Simulation summary

With r²SCAN, we obtain for substitutional Ge on the Al site (next to 1 As and 3 P) in Al2Ga5P4As3 (R3m, No. 160) (site fraction 1/6) (remark: doubtful) a net spin moment of the cell of 0.250 μB and a largest spin moment on one atom of 0.040 μB.
Calculations on a neutral native Ag interstitial in AgNaC2 (P4/mmm, No. 123) (32-atom supercell) with RS-DDH (remark: doubtful) yield a net spin moment of the cell of 0.000 μB and a largest spin moment on one atom of 0.000 μB.
With PET-OMat-S (machine-learned potential), we obtain for Hf3Zr3Al2C2 (Cm) a volume of 18 Å³/atom.
With PBEsol+DMFT, we obtain for CuRh2O4 (I41/amd) a largest lasting moment of a d shell in the paramagnet of 0.003 μB and a largest instantaneous moment of a d shell of 0.198 μB.